Calculated properties

At the r2SCAN ΔSCF level, an O atom (of a hydroxyl; neighbours Zn at 2.13 Å (which has 5 O), In at 2.17 Å (6 O), In at 2.27 Å (6 O); H at 0.978 Å; 0.98 Å from the defect) at interstitial H (charge +1; as a hydroxyl; nearest metals Zn at 2.4 Å, In at 2.5 Å, Zn at 2.5 Å, In at 2.9 Å and Zn at 3.1 Å) in amorphous oxide of In and Zn in the atomic ratio 2:1 (remark: a learned potential made the glass; without the cell's charged background, about 0.2 eV higher per unit of positive charge) shows a core-level O 1s binding-energy shift (relative to its element's mean in the defect-free film) of 1.28 eV. According to r2SCAN molecular dynamics, the recoil ejection of H from the surface of (111) face of silicon with every top atom singly terminated by hydrogen and a subsequent HCl loading of 0.9 nm⁻² (single trajectory, topmost H bonded to 1 surface Si atom and given 3.593 eV of kinetic energy along the outward normal, 1.15 nm² supercell, T = 0 K) has a gain in potential energy (at 2.18 fs) of 1.14 eV, a gain in potential energy (at 5.1 fs) of 2.52 eV, a gain in potential energy (at 9.62 fs) of 3.11 eV and a gain in potential energy (at 15.06 fs) of 3.32 eV. At the r2SCAN+rVV10 level, the reaction GaMe3 → GaMe2* + Me* (dissociative adsorption) on clean, OH-free siloxane surface of α-quartz SiO2(0001) (calculated in a cell of 1.44 square nanometers) (remark: not checked against measurements) shows an adsorption energy before reaction (negative if bound) of -0.50 eV. According to HSE06, the F-La pair (F_O–La_Al) in sapphire (Al2O3) (global-minimum configuration found for each charge state) (remark: not checked against measurements) has a change in formation energy at a hydrostatic volume change of -1.5% (charge -1, Fermi level at the valence band top) of 531 meV, a change in formation energy at a hydrostatic volume change of +1.5% (charge -1, Fermi level at the valence band top) of -525 meV, a change in formation energy at +2% biaxial strain in the (001) plane (charge -1, Fermi level at the valence band top) of -1757 meV, a change in formation energy at -1% strain under uniaxial stress along [100] in the most favourable orientation (charge -1, Fermi level at the valence band top) of 229 meV and a change in formation energy at +1% strain under uniaxial stress along [100] in the most favourable orientation (charge -1, Fermi level at the valence band top) of -315 meV.